[r2SCAN+rVV10] orthorhombic SnAlSr2Te5 [Cmc21, No. 36]: mean Bader basin volume (Sr) = 20.7 Å³, mean Bader basin volume (Al) = 8.5 Å³, mean Bader basin volume (Sn) = 23.8 Å³, mean Bader basin volume (Te) = 44.5 Å³
[HSE] tetragonal Zn2TeS [P-4m2, No. 115]: calculated least direct gap = 1.91 eV, calculated band gap with spin-orbit coupling = 1.66 eV, calculated least direct gap with spin-orbit coupling = 1.66 eV; vs measured: ZnS0.5Te0.5 (alloy): band gap 2.36 eV
[r2SCAN+rVV10] orthorhombic Bi2Mg [Cmcm, No. 63]: plasma frequency = 5.97 eV, rms Fermi velocity = 10.1 ×10⁵ m/s, resistivity times mean free path = 14.6 ×10⁻¹⁶ Ω m², lowest plasma frequency = 3.82 eV, highest plasma frequency = 7.15 eV, resistivity times mean free path along best axis = 10.6 ×10⁻¹⁶ Ω m²
[r2SCAN + spin-orbit coupling] NaLaTe2O8 [I-4]: valence spin splitting = 16 meV, conduction spin splitting = 0.00 meV
[r²SCAN] tetragonal PtPdCa4 [P4/mmm, No. 123]: resistivity times mean free path along worst axis = 39.1 ×10⁻¹⁶ Ω m²
[r²SCAN] orthorhombic Ga2Nb4N [Pbam, No. 55]: absorption of a small sphere in water (400 to 700 nm) = 11 μm²/μm³, absorption of a small sphere in water (700 to 1350 nm) = 4.4 μm²/μm³
[r²SCAN] tetragonal PtBa2RbO4 [I4/mmm, No. 139]: field gradient Vzz (Rb) = 13.7 ×10²¹ V/m², field gradient's asymmetry (Rb) = 0.00, quadrupole coupling size (Rb) = 44.3 MHz, highest NQR line (Rb) = 22.1 MHz, field gradient Vzz (Ba) = 4.68 ×10²¹ V/m², field gradient's asymmetry (Ba) = 0.00
[r²SCAN] AgTaO3 [P4/mbm]: gap slope with pressure = -24.1 meV/GPa, calculated gap slope with log volume = 4.54 eV, calculated least direct gap slope with log volume = 4.54 eV, hydrostatic bulk modulus = 189 GPa